Formula & Case & Functional & Remark & Result \\
\hline
ScNi5 on SiGe(110) & - & r2SCAN with HSE06 band edges & this method failed its lab check & Schottky barrier height for electrons 0.62 eV; Schottky barrier height for holes 0.42 eV \\
Fe$_{3}$C(010) [Pnma]/Al$_{2}$O$_{3}$(01$\bar{1}$2) [R$\bar{3}$c] & - & r2SCAN+rVV10 with HSE06 band edges & this method failed a lab check: a barrier's change between two metals on one substrate & Schottky barrier height for electrons 4.30 eV; Schottky barrier height for holes 3.89 eV \\
Ag$_{3}$Sn(100) [Pmmn]/LiO(0001) [P6$_{3}$/mmc] & - & r2SCAN+rVV10 with HSE06 band edges & this method failed a lab check: a barrier's change between two metals on one substrate & Schottky barrier height for electrons 3.22 eV; Schottky barrier height for holes 1.14 eV \\
Pbam Ru5Si3(010) on Fddd Sc2Se3(001) & - & r2SCAN+rVV10 with HSE06 band edges & this method failed a lab check: a barrier's change between two metals on one substrate & Schottky barrier height for electrons 0.39 eV; Schottky barrier height for holes 0.86 eV \\
Si(001)–LuSi interface, with As segregated at the interface & - & r2SCAN with HSE06 band edges & this method failed its lab check & Schottky barrier height for electrons 0.23 eV; Schottky barrier height for holes 0.89 eV \\
Bi(0001) on Ca-ended CaSnO3(010) (orthorhombic perovskite structure) & - & r2SCAN+rVV10 with HSE06 band edges & - & Schottky barrier height for electrons 1.29 eV \\
Ir(111) on a Ca-terminated CaZrO$_{3}$(010) substrate & - & r2SCAN+rVV10 with HSE06 band edges & - & Schottky barrier height for electrons 2.23 eV \\
Pt$_{2}$Si(101) [I4/mmm]/CaO$_{2}$H$_{2}$(0001) [P$\bar{3}$m1] & - & r2SCAN+rVV10 with HSE06 band edges & this method failed a lab check: a barrier's change between two metals on one substrate & Schottky barrier height for electrons 4.69 eV; Schottky barrier height for holes 1.45 eV \\
AgMg(110) on SiC(110) (zinc blende structure) & - & r2SCAN+rVV10 with HSE06 band edges & - & Schottky barrier height for electrons 0.70 eV \\
AlGaN$_{2}$(0001)–ZrNi$_{3}$ interface & - & r2SCAN with HSE06 band edges & this method failed its lab check & Schottky barrier height for electrons 1.60 eV; Schottky barrier height for holes 2.59 eV \\
VP on c-BN(001) & - & r2SCAN with HSE06 band edges & this method failed its lab check & Schottky barrier height for electrons 2.58 eV; Schottky barrier height for holes 3.20 eV \\
BP(001)–RhGa interface & - & r2SCAN with HSE06 band edges & this method failed its lab check & Schottky barrier height for electrons 1.44 eV; Schottky barrier height for holes 0.51 eV \\
single-layer SnSe$_{2}$ in contact with AuAl$_{2}$(111) & - & r2SCAN+rVV10 with HSE06 band edges & the sheet didn't stay whole; this method failed a lab check: a barrier's change between two contacts, against spectra & Schottky barrier height for electrons 0.077 eV; Schottky barrier height for holes 1.358 eV \\
W$_{5}$Si$_{3}$(110) [I4/mcm]/CuI(11$\bar{2}$0) [P6$_{3}$mc] & - & r2SCAN+rVV10 with HSE06 band edges & this method failed a lab check: a barrier's change between two metals on one substrate & Schottky barrier height for electrons 1.16 eV; Schottky barrier height for holes 1.43 eV \\
Ru$_{2}$Si(010) [Pnma]/CuBS$_{2}$(101) [I$\bar{4}$2d] & - & r2SCAN+rVV10 with HSE06 band edges & this method failed a lab check: a barrier's change between two metals on one substrate & Schottky barrier height for electrons 1.52 eV; Schottky barrier height for holes 1.22 eV \\
LaMg(100) [Pm$\bar{3}$m]/Sr$_{3}$GaN$_{3}$(0001) [P6$_{3}$/m] & - & r2SCAN+rVV10 with HSE06 band edges & this method failed a lab check: a barrier's change between two metals on one substrate & Schottky barrier height for electrons -0.60 eV; Schottky barrier height for holes 2.02 eV \\
YRh$_{2}$(111) [Fd$\bar{3}$m]/TeO$_{2}$(100) [P4$_{1}$2$_{1}$2] & - & r2SCAN+rVV10 with HSE06 band edges & this method failed a lab check: a barrier's change between two metals on one substrate & Schottky barrier height for electrons 2.08 eV; Schottky barrier height for holes 2.05 eV \\
ZnSe(001)–Ru$_{2}$P interface & - & r2SCAN with HSE06 band edges & this method failed its lab check & Schottky barrier height for electrons 1.25 eV; Schottky barrier height for holes 1.04 eV \\
single-layer PtTe$_{2}$ in contact with Cu(110) & - & r2SCAN+rVV10 with HSE06 band edges & this method failed a lab check: a barrier's change between two contacts, against spectra & Schottky barrier height for electrons 0.70 eV; Schottky barrier height for holes -0.049 eV \\
Ge channel with an amorphous LaPO$_{4}$ dielectric & - & r2SCAN with hybrid band edges & a learned potential made the glass; this method failed its lab check & conduction band offset (LaPO$_{4}$ relative to Ge) 3.884 eV; valence band offset (barrier for holes) 2.993 eV \\
Mo$_{5}$Si$_{3}$(110) [I4/mcm]/BeO(11$\bar{2}$0) [P6$_{3}$mc] & - & r2SCAN+rVV10 with HSE06 band edges & this method failed a lab check: a barrier's change between two metals on one substrate & Schottky barrier height for electrons 4.56 eV; Schottky barrier height for holes 5.04 eV \\
Si(001)/Pt$_{2}$Si(001) heterointerface with Al atoms occupying Si sites & 1.69×10¹⁴ cm⁻² & HSE06 & an idealized interface; the same calculation in r2SCAN failed its lab check & n-type Schottky barrier height 0.53 eV; Schottky barrier height for holes 0.62 eV \\
Nb$_{3}$Te(110) [Pm$\bar{3}$n]/In$_{2}$O$_{3}$(110) [Ia$\bar{3}$] & - & r2SCAN+rVV10 with HSE06 band edges & this method failed a lab check: a barrier's change between two metals on one substrate & Schottky barrier height for electrons -0.61 eV; Schottky barrier height for holes 3.22 eV \\
GaAs(001)–CaBi$_{2}$ interface & - & r2SCAN with HSE06 band edges & this method failed its lab check & Schottky barrier height for electrons 0.73 eV; Schottky barrier height for holes 0.49 eV \\